Compound  Space group  Functional  Result
Rb2NaMnO4  P21/m, no. 11  r2SCAN+U  C44 15.8 GPa; C55 22.4 GPa; C66 5.8 GPa; C15 1.2 GPa; C25 1.9 GPa; C35 7.2 GPa
ScInSnF6  P3m1  r2SCAN+rVV10  C11 59.0 GPa; C12 31.6 GPa; C13 11.2 GPa; C33 17.9 GPa; C44 15.0 GPa; C14 2.9 GPa